Computed values

At the PBE level, the (11-20) surface of WC-type NbN [P-6m2] (7.4 Å film) shows a DOS near EF (about ±0.2 eV) of 0.574 states/eV per atom.
At the r2SCAN level, NiCu2 [Immm] (remark: doubtful) shows a DOS near EF (about ±0.2 eV) of 0.523 states/eV per atom.
According to vdW-DF2, dinickel boride(1 0 1) surface [I4/mcm] (d_slab = 8.0 Å) has a DOS near EF (about ±0.2 eV) of 0.604 states/eV per atom.
According to r2SCAN, the (100) surface of CaPd2Ge2 [I4/mmm] (8.5 Å film) has a DOS near EF (about ±0.2 eV) of 0.519 states/eV per atom.
According to r2SCAN, GaTh2(1 0 1) surface [I4/mcm] (d_slab = 9.1 Å) has a DOS near EF (about ±0.2 eV) of 1.061 states/eV per atom.
According to LDA, a film with its surfaces parallel to the (001) planes of iron (~8 Å thick, outermost Fe replaced by Ni) (remark: doubtful: the cells may be in different spin or electronic states, so their differences needn't come from the stated change) has a DOS near EF (about ±0.2 eV) of 1.428 states/eV per atom.
According to r2SCAN, Ge2MoSi4W2(1 0 0) surface [Fmm2] (d_slab = 9.2 Å) has a DOS near EF (about ±0.2 eV) of 0.492 states/eV per atom.
According to PBE, δ′-dititanium nitride(0 0 1) surface (d_slab = 4.4 Å) has a DOS near EF (about ±0.2 eV) of 0.577 states/eV per atom.